Simulation summary

[MS-PBEl] Pd4Cd3Ag2 (Immm) (remark: doubtful: it includes the strain energy of another functional's geometry): enthalpy of mixing ΔH_mix from the I4/mmm end members Pd4Ag5 and Pd4Cd5 = -44.76 meV/atom
[MS-PBEl] Pd4Cd4Ag (Imm2) (remark: doubtful: it includes the strain energy of another functional's geometry): enthalpy of mixing ΔH_mix from the I4/mmm end members Pd4Ag5 and Pd4Cd5 = -30.05 meV/atom